Within hybrid DFT (HSE06), AgCoCu [I4mm, no. 107] (at 8 GPa) is found to have an electronic density of states near the Fermi level (within about 0.2 eV) of 0.436 states/eV per atom, a spin polarization near the Fermi level of -47.08 % and a max. atomic spin moment m_s of 2.356 μB.
Ag2O3Si [P212121, no. 19] was studied in B3LYP, where its calculated minimum vertical band gap equals 2.431 eV.
FeRu2Ga [Fm-3m] (at 6 GPa) was studied in BLYP, where its electronic density of states near the Fermi level (within about 0.2 eV) equals 0.780 states/eV per atom, its average electron speed at the Fermi level equals 3.092 10⁵ m/s, its spin polarization near the Fermi level equals 66.90 % and its max. atomic spin moment m_s equals 2.722 μB.
Measurements on P2Zn (β, monoclinic) find a band gap of 1.6 eV (single crystal, exciton series limit, exciton absorption series). P2Zn [Pna21, no. 33] was studied in M05-2X, where its calculated bandgap equals 4.19 eV.
O4Ru [C2/c, no. 15] was studied in GW (G0W0@r2SCAN), where its calculated bandgap equals 4.82 eV.
Within PET-OMat-S (machine-learned potential), CuFeIr6 [P4/mmm, no. 123] (-3.6% uniaxial strain along [110]) is found to have an atomic volume of 13.6 Å³ per atom.
C3H3BrN2Se3 [P21/m] was studied in LC-ωPBE, where its calculated minimum vertical band gap equals 6.980 eV.
Within DFT-PBEsol, LaBiAl2O6 [P4/mmm] (on the lattice of LaLuAl2O6) is found to have a calculated bandgap of 3.10 eV.
Within AM05, C2NbTi5 [Pm, no. 6] (remark: doubtful: it includes the strain energy of another functional's geometry) is found to have a heat of formation of -0.44 eV/atom.
GaO3Ti [R3c, no. 161] was studied in DFT (r2SCAN), where its electronic density of states near the Fermi level (within about 0.2 eV) equals 0.600 states/eV per atom, its spin polarization near the Fermi level equals 99.98 % and its max. atomic spin moment m_s equals 0.894 μB.
Cs2CrClBr5 [I4mm] (-2.4% biaxial strain in the (001) plane) was studied in rev-vdW-DF2+U, where its electronic density of states near the Fermi level (within about 0.2 eV) equals 0.977 states/eV per atom, its spin polarization near the Fermi level equals 18.71 % and its max. atomic spin moment m_s equals 3.120 μB.
In experiments on ZnS (cubic, F-43m), the band gap is 3.8 eV (single crystal). 10H-ZnS [P63mc] was studied in hybrid DFT (HSE06), where its calculated minimum vertical band gap equals 3.293 eV.
Within hybrid DFT (HSE06), AuO6Sb3 [P2/m, no. 10] is found to have a calculated minimum vertical band gap of 1.781 eV.
Within HSE06+D3, C6H10Cl4N4Pt [P-1, no. 2] (at 2 GPa) is found to have a calculated bandgap of 3.87 eV.
Within PET-OMAD-S (machine-learned potential), Al2GaSb2As [I4mm] is found to have a lowest ω_opt(Γ) (< 0 if imaginary) of -42.08 1/cm.
Within DFT (r2SCAN), Al3Co3MoW [Pmm2, no. 25] is found to have an atomic volume of 13.3 Å³ per atom.
Within B1WC, Al2Ba2InS8V [P-42m, no. 111] is found to have a max. atomic spin moment m_s of 1.881 μB.
Within DFT (LDA), Fe3Co4Ni5 [Pmm2] is found to have an electronic density of states near the Fermi level (within about 0.4 eV) of 1.085 states/eV per atom, a spin polarization near the Fermi level of -22.06 % and a max. atomic spin moment m_s of 2.599 μB.
Within r2SCAN+SOC, CdHgS2 [Pna21, no. 33] (+1.5% biaxial strain in the (001) plane, other dimensions held) is found to have a harmonic average of the effective mass of holes over crystal directions of 0.309 m₀.
Within DFT (r2SCAN), Cd4SeTe3 [P3m1, no. 156] is found to have an elastic modulus C33 of 71.71 GPa, an elastic modulus C44 of 11.81 GPa, a ν_H of 0.352, a speed of sound (longitudinal, polycrystalline) of 3.292 km/s, a transverse acoustic velocity v_T in polycrystalline form of 1.574 km/s and a Debye temperature from elastic constants of 163.1 K.
CoO2Zn [Pmmm, no. 47] was studied in hybrid DFT (HSE06), where its calculated bandgap equals 2.73 eV.
CdHg2MgSe4 [P-1, no. 2] (-1.2% biaxial strain in the (010) plane) was studied in hybrid DFT (HSE06), where its calculated bandgap equals 2.02 eV.
Within SevenNet-l3i5+D3(BJ) (machine-learned potential), CuOCl [Pna21] is found to have a heat of formation of -0.37 eV/atom.
C4TaWZr2 [R-3m, no. 166] was studied in PET-MAD-S 1.6 (machine-learned potential), where its elastic modulus C44 equals 192.3 GPa, its ν_H equals 0.244, its speed of sound (longitudinal, polycrystalline) equals 6.533 km/s, its transverse acoustic velocity v_T in polycrystalline form equals 3.800 km/s and its Debye temperature from elastic constants equals 551.7 K.